DFT results

wurtzite GaN, Fe on the Ga site neighboring Be in an interstitial position, charge +1, spin 2, about Cs symmetry, nucleus: Ga with 4 N at 1.94 to 1.95 Å, 2.9 Å from the atom with the most spin; PBEsol on HSE06 geometries (remark: the isotropic part lacks core polarization); A_iso(⁶⁹Ga) 8.97 MHz; axial hyperfine coupling constant b of ⁶⁹Ga (with A∥ = a + 2b) 1.03 MHz